First-principles data

Q: What does r2SCAN+rVV10 give for a free-standing (001) film of 6 cation layers cut from non-polar orthorhombic (Pbcn) HfO2 (indexed on a 4.9 × 5.7 × 5.2 Å cell, with 2 H2O taken up on each face per 28 Å² cell) (remark: not checked against measurements)?
A: The surface stress along the cell's 4.90 Å edge (positive if tensile) is -0.08 N/m, the surface stress perpendicular to the cell's 4.90 Å edge (positive if tensile) is 0.02 N/m and the magnitude of the shear surface stress along the cell's 4.90 Å edge is 0.00 N/m.